First-principles data

crystal & symmetry & system & functional & formation energy from the elements [eV per atom] \\
\hline
Ca2PF & P3m1 & - & DFT-r2SCAN & -2.27 \\
TiSc$_{5}$N$_{6}$ & P$\bar{1}$ & non-spin-polarized & DFT-r2SCAN & -2.14 \\
LiV72Ge23N24 & Fmm2 & - & DFT-r2SCAN & -0.79 \\
Y11OsF36 & P1 & - & DFT-r2SCAN & -4.17 \\
AgCu2SbSe4 & I-4 & - & r2SCAN+rVV10 & -0.17 \\
Sc3ZrN4 & Cmmm & - & DFT-r2SCAN & -2.16 \\
InAg$_{5}$Mg$_{2}$ & Pbam & - & DFT-r2SCAN & -0.13 \\
Cu$_{3}$PbO$_{6}$ & C2/m & - & DFT-r2SCAN & -0.63 \\
niobium monophosphide & P$\bar{6}$m2 & - & DFT-r2SCAN & -1.10 \\
ScZr8Nb7C16 & P-1 & - & DFT-PBEsol & -0.80 \\
stannite SnHgCu$_{2}$Se$_{4}$ & I$\bar{4}$2m & - & DFT-r2SCAN & -0.33 \\
NiLa$_{2}$Si & Amm2 & - & DFT-r2SCAN & -0.57 \\
Cu$_{2}$Rh$_{3}$Sb & P$\bar{3}$m1 & - & DFT-r2SCAN & -0.21 \\
Rh$_{3}$SrP$_{2}$ & C2/m & - & DFT-PBEsol & -0.91 \\
Ba(VO)2(AsO4)2 & P21/c & - & r2SCAN+U & -2.20 \\
MoBi$_{6}$O$_{12}$ & R$\bar{3}$ & - & DFT-r2SCAN & -1.48 \\